Calculated properties

Pd₂B(110) slab (Pnnm), Pd-terminated, with Pd and 2 B beneath / r2SCAN meta-GGA / workfunction 4.3 eV